DFT results

non-crystalline HfO2 with 6.7 surface OH groups per square nanometer, tris(methylcyclopentadienyl)yttrium adsorbed on a full inhibitor layer of (dimethylamino)trimethylsilane (bound by SiMe3(NMe2) + H* → SiC3H9* + C2H7N; 2.5 per nm²), less one molecule per cell,, supercell area of 1.19 nm² by optB88-vdW//r2SCAN+rVV10 (remark: not checked against measurements; one patch of a glass that a learned potential made) -> molecular ΔE_ads (negative for binding) -1.36 eV
bare TiN(100) surface, tetrakis(tert-butoxo)hafnium adsorbed, supercell area of 1.78 nm² by r2SCAN+rVV10 (remark: not checked against measurements) -> molecular ΔE_ads (negative for binding) -3.72 eV